Simulation summary

Formula & Space group & System & expt. & Method & Remark & Result \\
\hline
rhombohedral C$_{16}$Ca$_6$O$_{48}$OsSrZn$_8$ & R$\bar{3}$, #148 & - & - & DFT-r2SCAN & - & V/N 10.6 Å³ per atom \\
monoclinic C$_4$Mo$_3$Ti & Pm, #6 & - & - & DFT-r2SCAN & - & ΔE$_f$ -0.28 eV atom⁻¹ \\
BaAc2GeSe2 & P-3m1 & - & - & r2SCAN+rVV10 & without spin-orbit coupling & theoretical band gap 0.08 eV \\
W7Rh2Al & P4/mmm & - & - & DFT-r2SCAN & - & shear elastic modulus 125 GPa; Young's modulus of elasticity 327 GPa \\
HfZr3O8 & I-42m & neutral Zr vacancy, Zr-rich & - & DFT-r2SCAN & - & defect formation enthalpy ΔH$_f$ 14.56 eV \\
CsK3 & P63/mmc & (10-10) surface & - & DFT-r2SCAN & - & workfunction 2.09 eV \\
rhombohedral F$_9$GeTa & R$\bar{3}$, #148 & - & - & r2SCAN+D4 & - & mass density 4.92 g cm⁻³; E$_{hull}$ (compound itself excluded from the hull) 44 meV/atom \\
(01$\bar{1}$2) trigonal CuHf$_3$InIrPtSbSn surface & P3m1, #156 & - & - & DFT-r2SCAN & may be polar & specific surface energy 1.82 J/m^2 \\
(10$\bar{1}$0) trigonal CuO$_4$Tc surface & P3$_1$21, #152 & - & - & r2SCAN+U & perhaps lowered by a distortion & specific surface energy 0.24 J/m^2 \\
triclinic Al$_3$La$_5$O$_{18}$Ti$_3$ & P$\bar{1}$, #2 & - & - & DFT-HSE06 & - & mass density 5.97 g cm⁻³; E$_{hull}$ (compound itself excluded from the hull) 28 meV/atom \\
rhombohedral B$_2$V & R$\bar{3}$m, #166 & - & B2V (P6/mmm): bulk modulus = 322 GPa & DFT-r2SCAN & - & K$_0$ 275 GPa \\
hexagonal Pt$_3$U & - & - & bulk modulus = 208 GPa (hexagonal, adiabatic, approximate) & DFT-r2SCAN & - & K$_0$ 205 GPa \\